Calculated properties

- O6 Sb1 Sc1 Ti1 in No. 163, Zr_Sc: r²SCAN with HSE06 band edges unpaired electrons (charge +1) 0.00, unpaired electrons (charge 0) 1, unpaired electrons (charge -1) 0.00
- ferroelectric LiNbO3, Co_Li: r²SCAN with HSE06 band edges (remark: further charges may be stable) unpaired electrons (charge +4) 2, unpaired electrons (charge +3) 1, unpaired electrons (charge +2) 0.00, unpaired electrons (charge +1) 3, unpaired electrons (charge 0) 2